Q: What does transition-state theory on HSE06-D3(BJ)//r²SCAN+rVV10 with a CCSD(T) cluster correction give for the reaction O-SiCl3* + H2 → O-SiHCl2* + HCl (co-reactant's ligand exchange; following O-H* + SiCl4 → O-SiCl3* + HCl; the grafted Si is bonded to one O of the surface) on hydroxylated α-cristobalite SiO2(101) (single silanols, 4.9 OH/nm²) (simulation cell of area 1.63 nm²) (remark: r2SCAN+rVV10 missed its lab check on barriers)?
A: The log10 of the barrier-crossing rate in s⁻¹ per vacant site from the gas phase at 100 °C and 1 Torr is -29.1, the log10 of the barrier-crossing rate in s⁻¹ per vacant site from the gas phase at 200 °C and 1 Torr is -22.0, the log10 of the barrier-crossing rate in s⁻¹ per vacant site from the gas phase at 300 °C and 1 Torr is -17.5 and the log10 of the barrier-crossing rate in s⁻¹ per vacant site from the gas phase at 400 °C and 1 Torr is -14.3.

Task: estimate the r2SCAN meta-GGA result for an N atom (bonded to 3 Ti at 1.93 to 2.00 Å and 1 Hf at 2.08 Å; 2.3 Å from the defect's centre; 0.7 Å outside the electrode's outer plane that the polarization points towards) at interstitial F (1.6 Å into the electrode from the electrode's outer plane that the polarization points towards) in a stack of TiN(111)/o-Hf0.5Zr0.5O2/TiN(111) heterostructure with extra O at an areal density of 5.6 nm⁻² (remark: one small model of the interface; the oxide has a head-to-head domain wall; includes a wider rearrangement of the stack; atoms move off their sites; the defect has rebonded away from its first site).
Answer: N Bader charge (ground state) -1.59 e

Q: What does DFT (PBEsol) give for C migration by the interstitial mechanism in zinc-blende InP (F-43m) (path: the lowest for long-range travel, charge 0) (remark: a change of spin could lower the barrier; the same calculation in r2SCAN missed its lab check)?
A: The migration volume (positive if pressure raises the barrier) is -0.7 Å^3, the lowest slope of migration energy vs. tensile biaxial strain in the (001) plane among hop orientations is -32 meV/%, the maximum ∂Em/∂ε_biax over orientations, (001) plane, tensile strain positive is 72 meV/%, the min. dE_m/dε over orientations (uniaxial stress ∥ [110], tensile ε > 0) is -45 meV/% and the (∂Em/∂ε)_max over orientations, uniaxial stress along [110], tension positive is 36 meV/%.

Task: estimate the HISS result for interstitial Fe in monoclinic HfO2 (P21/c) (net spin 4 μB at charge +2 and 3 μB at charge +1) (remark: the host also self-traps holes; such values missed their lab check).
Answer: full width at half maximum of the emission band at 0 K for hole capture at charge +1 0.53 eV

Q: What does DFT (PBEsol) give for zinc-blende-phase Al0.67Sc0.33N alloyed with As on 8.33% of the anion sublattice (cell and ions relaxed to zero stress, single Al32Sc16N44As4 SQS cell) (remark: not checked against measurements)?
A: The unit-cell parameter a is 4.622 Å.

Task: estimate the RPBE//r²SCAN+rVV10 result for the reaction SiH(NMe2)3 → SiH(NMe2)2* + NMe2* (dissociative adsorption) on anatase TiO2(101), bare (simulation cell of area 1.16 nm²) (remark: r2SCAN+rVV10 missed its lab check on barriers).
Answer: intrinsic activation energy (adsorbed state to transition state) 0.83 eV, transition state energy ETS referenced to the non-interacting reactants 1.55 eV, activation barrier for the reverse reaction 0.85 eV and overall reaction barrier, taken as the largest uphill energy difference from any earlier to any later state 1.55 eV

Q: What does PBEsol ΔSCF on r²SCAN+rVV10 geometries give for a surface Ta atom (bonded to 5 N, and to O of the adsorbate; 0.6 Å below the adsorbate-free surface's top heavy atom) beside intact adsorbed AlMe2(OiPr) on clean, distorted cubic TaN(100) surface (adsorption density 0.65 nm⁻²) (remark: its lab check passed, but had no case like this; the thin slab distorts; the surface is metastable, as it has a lower form; the slab is probably too thin, so it may be 0.4 eV off; its calibration, in a metal, may not carry over)?
A: The Ta 4f7/2 core-level binding energy (CLBE, Fermi-level reference, aligned to one measured peak) is 23.83 eV.

Q: What does RPBE on r²SCAN geometries give for scandium diffusion by exchange with a vacancy in Ta2C (tantalum hemicarbide) (P-3m1, trigonal) (on the Ta sublattice, in a pair with one Ta vacancy) (remark: not checked against measurements; activation energies built on it missed their lab check)?
A: The in-plane migration barrier, (001) plane is 3.53 eV, the upper limit on the migration energy for diffusion in all three dimensions is 6.02 eV and the highest saddle-point energy for solute jumps, relative to the most stable solute–vacancy pair is 3.25 eV.

Q: What does transition-state theory on HSE06-D3(BJ)//r²SCAN+rVV10 give for the etch step (*Ge)3GeBr + HF(g) → (*Ge)3GeF + HBr(g) (HF replacing Br) on Ge(111) capped by a monolayer of Br, one on each topmost Ge (cell area 1.25 nm²) (remark: r2SCAN+rVV10 missed its lab check on barriers; a higher saddle may lie on the way)?
A: The log10 r (r in s⁻¹ per free site) from the gas phase at 1 Torr, 25 °C is -21.1, the log10 r (r in s⁻¹ per free site) from the gas phase at 1 Torr, 250 °C is -10.9, the log10 r (r in s⁻¹ per free site) from the gas phase at 1 Torr, 600 °C is -5.3, the common logarithm of the elementary-step rate constant in s⁻¹ at 25 °C, referenced to the adsorbed state is -15.1 and the common logarithm of the elementary-step rate constant in s⁻¹ at 250 °C, referenced to the adsorbed state is -3.9.

Task: estimate the detailed balance with unit sticking on rev-vdW-DF2 result for CuI on the Al/Cu-terminated (101) facet of the θ phase of CuAl2 (remark: this method missed its lab check on binding energies).
Answer: common logarithm of the desorption rate coefficient k_des in s⁻¹ at 200 °C -18.4, common logarithm of the desorption rate coefficient k_des in s⁻¹ at 300 °C -12.5 and common logarithm of the desorption rate coefficient k_des in s⁻¹ at 400 °C -8.3

Task: estimate the harmonic transition-state theory on RPBE//rev-vdW-DF2 result for the reaction Mo(C6H6)2* + O* → Mo(C6H6)* + cyclo[CH(O)CHCHCHCHCH]* on Mo(321) (remark: an adsorbate's ring lies on the surface, and has nearly left its metal; the barrier may be far too high, as the path may not begin at the reactant's lowest pose; only an estimate, as no saddle converged).
Answer: log10 of the site-normalized forward rate constant in s⁻¹ at unit coverages, 200 °C -16.9, log10 of the site-normalized forward rate constant in s⁻¹ at unit coverages, 300 °C -11.6 and log10 of the site-normalized forward rate constant in s⁻¹ at unit coverages, 400 °C -7.9

Q: What does ωB97M-V/SMD//B3LYP-D4 give for the wet-etch step in which aqueous F⁻ breaks the Si-O bond of the SiO2 cluster model Si(OH)2F-OSiH3 (4 additional explicit H₂O, etchant at 1 mol L⁻¹, associative reaction path) (remark: this method missed its lab check)?
A: The reactant complex (RC) electronic energy relative to infinitely separated reactants is -64.9 kJ mol⁻¹, the electronic energy of the first transition state (Si-F bond formation) relative to the separated reactants is -56.5 kJ mol⁻¹, the ΔEel(separated reactants → intermediate adduct) is -84.4 kJ mol⁻¹, the relative electronic energy of TS2 (Si-O scission, separated reactants as zero) is -14.4 kJ mol⁻¹ and the electronic energy of the exit-channel complex relative to the separated-reactant asymptote is -46.5 kJ mol⁻¹.

Q: What does r2SCAN meta-GGA give for one boron atom introduced into the amorphous W2N structure (in one cell, at the highest saddle of the easiest endless path, with nearby atoms W 1.99, W 2.09, W 2.16, W 2.21 Å away) (remark: a learned potential made the glass)?
A: The Bader effective charge of B is -0.79 e, the estimated partial volume per B atom is 11.4 Å^3 and the max. host atom displacement (W moves most) is 0.46 Å.

Q: What does ωB97X-D3(BJ) give for the gas-phase adduct of ReF6 with N2H4 preceding protonolysis to Re(NH2NH)F5 and HF (spin doublet) (remark: spin-contaminated)?
A: The ΔS with respect to the free reactants at 298 K and 1 bar is -171.7 J/(mol K), the sum of Hirshfeld charges on the atoms of the first reactant is -0.33 e and the net spin population (α − β) on the first reactant moiety is 1.00.

Task: estimate the r2SCAN meta-GGA result for a Ga atom (bonded to 4 O; 2.39 Å from the defect) at interstitial H (charge -1; as a hydroxyl; nearest metals Ga at 2.4 Å, Ga at 2.4 Å, Ga at 2.6 Å, Ga at 2.6 Å and Ga at 2.6 Å) in Ga2O3 in the amorphous phase (remark: not checked against measurements; a learned potential made the glass; metals trap two of the electrons; includes a lasting rearrangement of the glass; without the cell's charged background, about 0.2 eV higher per unit of positive charge; with the core hole its sign may differ).
Answer: Ga 1s BE shift (initial state only) vs. mean Ga BE of the defect-free film 0.00 eV and ΔEB(Ga 1s, initial state) with respect to the same site in the defect-free cell 0.12 eV

Q: What does PBEsol on HSE06 geometries give for an arsenic–chlorine defect pair (As_Si–Cl_C) in 4H-silicon carbide (P63mc, hexagonal) (4H, charge +1, S=1/2, C_h and Si_h sites, nearly Cs-symmetric)?
A: The total spin population on the As atoms is 0.00 electrons, the total spin population on the C atoms is 0.28 electrons, the total spin population on the Cl atoms is 0.02 electrons and the total spin population on the Si atoms is 0.69 electrons.

Task: estimate the r²SCAN+rVV10 result for a 6-atom Pd cluster on the bare TaC(100) surface (unreacted adsorbed state) (remark: this method missed its lab check).
Answer: relative energy of the upright or heaped isomer with respect to the flat-lying isomer 0.21 eV

Q: What does r²SCAN + harmonic transition-state theory give for a near-interface C dangling bond with three Si back-bonds at SiO2/4H-SiC(1-100) (1.2 Å into the 4H-SiC from interface 2, total charge 0, reaction: C• + H2 → C-H + H) (remark: one path at one site in one model; only H's modes are counted; no tunnelling; the same calculation in HSE06 missed its lab check)?
A: The kH/kD for the forward reaction at 125 °C is 3.2, the kH/kD for the forward reaction at 400 °C is 2.5, the kinetic isotope effect on the reverse rate constant, kH/kD, at 125 °C is 2.2 and the kinetic isotope effect on the reverse rate constant, kH/kD, at 400 °C is 1.8.

Q: What does ωB97M-V/SMD//B3LYP-D4 give for Si-Si bond oxidation by peracetic acid in water (Si cluster model Si(OH)3-SiH(SiH3)2) (microsolvated by 3 additional H2O, c(etchant) = 1 mol/L, oxidation in multiple steps) (remark: this method missed its lab check; the change with temperature is unreliable)?
A: The Gibbs energy of activation at 80 °C taken as the largest increase from the reactants or any preceding minimum is 79.6 kJ mol⁻¹ and the log10 of the per-bond transition state theory rate in s⁻¹ at 80 °C in 1 M etchant is 1.1.

Task: estimate the ωB97X-D3(BJ) result for the reactant complex of the gas-phase protolysis Ru(Me-amd)2(CO)2 + (CH3)3CNH2 → Ru((CH3)3CNH)(Me-amd)(CO)2 + HMe-amd (singlet; HMe-amd: N,N'-dimethylacetamidine, Me-amd: N,N'-dimethylacetamidinate).
Answer: ΔS with respect to the free reactants at 298 K and 1 bar -212.3 J/(mol K) and sum of Hirshfeld charges on the atoms of the first reactant -0.14 e

Q: What does optB88-vdW//rev-vdW-DF2 give for adsorbed SiH4 reacting with adsorbed Cl to give adsorbed SiH3 plus adsorbed HCl on the Si-terminated (110) surface of Mo3Si precovered with 8.9 Cl per nm² (A = 1.35 nm²) (remark: the same calculation in rev-vdW-DF2 missed its lab check on clean surfaces' barriers; the layer rearranges into a higher form than its reference, and a lower one may exist; it binds differently on the clean surface)?
A: The difference in gas-referenced transition-state energy between the covered and clean surfaces (covered − clean) is 3.23 eV.

Q: What does r2SCAN meta-GGA give for a silicon–vacancy defect pair (Si_Al–V_Al) in AlN (aluminum nitride) (net spin moment: 2 μB for charge +2, 3 μB for charge +1, metastable defect configuration for charge +2) (remark: may be a broken-symmetry spin state; the spin is unsure; the pair isn't bound at some charges; one charge would lose its carrier to a band)?
A: The mass-weighted structural difference ΔQ = (Σ mi ΔR_i²)^½ between charge states +2 and +1 is 1.03 amu^½ Å and the largest atom displacement on changing charge state, +2/+1 is 0.12 Å.

Task: estimate the DD-PBE0 on HSE06 geometries result for N on C's site next to S on C's site in C (Fd-3m) (charge 0, spin 1/2, about Cs symmetry, nucleus: S with 3 C at 1.67 to 1.77 Å, part of the defect and with the most spin) (remark: this charge is never the stable one; the isotropic part lacks core polarization).
Answer: isotropic hyperfine parameter a for ³³S 2.45 MHz and ³³S anisotropic hf interaction constant b (A_parallel = a_iso + 2b) 21.3 MHz

Task: estimate the r2SCAN meta-GGA result for dissolved Al in HfB2 (P6/mmm) (rich limits set by the pure elements or spontaneous vacancies, ignoring other compounds) (remark: not checked against measurements; may not be converged with the cell's size; this route is in doubt).
Answer: activation energy for interstitial diffusion at equilibrium under Hf-rich conditions, referenced to the most stable site 11.35 eV and activation energy for interstitial diffusion at equilibrium under B-rich conditions, referenced to the most stable site 13.21 eV